Task: estimate the r2SCAN+rVV10 with HSE06 band edges result for Fe on W's site in WS2 (P-6m2) (site 2h at 1/3 2/3 0.32) (remark: further charges may be stable).
Answer: unpaired electron count at charge +1 1 and unpaired electron count at charge -1 3

Task: estimate the r2SCAN with HSE06 band edges result for the point defect La_Ca in CaInF₅ (C2/c).
Answer: unpaired electron count at charge +1 0.00, unpaired electron count at charge 0 1 and unpaired electron count at charge -1 0.00

Q: What does r2SCAN with HSE06 band edges give for the point defect Nb_Al in cubic double perovskite Sr₂AlNbO₆ (remark: further charges may be stable)?
A: The unpaired electron count at charge +2 is 0.00, the unpaired electron count at charge +1 is 1, the unpaired electron count at charge 0 is 2 and the unpaired electron count at charge -1 is 3.

Task: estimate the r2SCAN+rVV10 with HSE06 band edges result for N on S's site in Ga2TeS4 (I4/m) (remark: further charges may be stable).
Answer: unpaired electron count at charge 0 1 and unpaired electron count at charge -1 0.00

Q: What does r2SCAN+rVV10 with HSE06 band edges give for the point defect N_S in AgScP₂S₆ (P3̄1c) (remark: further charges may be stable)?
A: The unpaired electron count at charge 0 is 1 and the unpaired electron count at charge -1 is 0.00.

Q: What does r2SCAN with HSE06 band edges give for Y on Ga's site in Y3Ga5O12 (Ia-3d) (site 16a at 0 0 0)?
A: The unpaired electron count at charge +1 is 1 and the unpaired electron count at charge 0 is 0.00.

Task: estimate the r2SCAN+rVV10 with HSE06 band edges result for the point defect Se_Cd in Ag₂CdSiSe₄ (I4̄2m) (remark: further charges may be stable).
Answer: unpaired electron count at charge 0 0.00, unpaired electron count at charge -1 1 and unpaired electron count at charge -2 0.00

Task: estimate the r2SCAN with HSE06 band edges result for the point defect F_O in Rb₂TbYO₄ (P3̄m1) (site 2d at 1/3 2/3 0.91) (remark: further charges may be stable).
Answer: unpaired electron count at charge +1 0.00 and unpaired electron count at charge 0 1